DFT results

| Formula | Symmetry | System | Theory | Remark | Result |
|---|---|---|---|---|---|
| rhombohedral RhIr₃Sr₂ | R-3m | V_{Ir}⁰ center, 24-atom cell | HSE06 | - | D(E) averaged from about 0.4 eV below to about 0.4 eV above EF 0.566 states/eV per atom |
| tetragonal NiCaGe | P4/nmm | In_{Ge} center, 1 in 8 | r2SCAN+rVV10 | - | D(E) averaged from about 0.4 eV below to about 0.4 eV above EF 0.649 states/eV per atom |
| TaMoSi | Ima2 | (010) surface, 9.0 Å film | r2SCAN | - | D(E) averaged from about 0.2 eV below to about 0.2 eV above EF 0.896 states/eV per atom |
| triclinic KBr₃ (potassium tribromide) | P-1 | (001)-oriented surface, 21.0 Å film | N12-SX | - | calculated direct band gap 2.759 eV |
| orthorhombic Ga₆InP₂As₅ | Imm2 | Al_{Ga} center (site 5 of 6), 1 in 12 | r2SCAN | - | energy of substitution -0.38 eV |
| (101)-oriented tetragonal ordered Sr₀.₅Ca₁.₅Zn surface | P4/mmm | 14.3 Å film | r2SCAN | - | electron work function 3.02 eV |
| (10-11)-oriented monoclinic Zr₂Mg surface | C2/m | 10.9 Å film | MGGAC | - | D(E) averaged from about 0.2 eV below to about 0.2 eV above EF 0.885 states/eV per atom |
| monoclinic AlGa₃Pt₂Sc₂ | Cm | - | OFR2 | doubtful: it includes the strain energy of another functional's geometry | ΔEf -0.94 eV atom⁻¹ |
| As4O2Se3S | Cm | - | LDA | doubtful: it includes the strain energy of another functional's geometry | excess enthalpy over a mechanical mixture of C2/m As₂OS₂ and C2/m As₂OSe₂ -1.082 meV per atom |
| rhombohedral Zn₆MgS₇ | R3m | As_{S} center (site 7 of 7), 1 in 21 | HSE06 | doubtful: it includes the strain energy of another functional's geometry | energy of substitution 3.44 eV |
| tetragonal BiPt₉Hf₂ | P4/mmm | V_{Hf}⁰ center, 24-atom cell, from the pure elements | r2SCAN+SOC | doubtful: it includes the strain energy of another functional's geometry | defect formation enthalpy ΔHf 4.70 eV |
| hexagonal Ni₅Pr | P6/mmm | - | PBEsol+DMFT | - | maximum long-time d-shell magnetic moment in the paramagnetic phase 0.179 Bohr magnetons; maximum equal-time d-shell moment 1.031 Bohr magnetons; quasi-particle mass in units of the bare band mass 1.766 |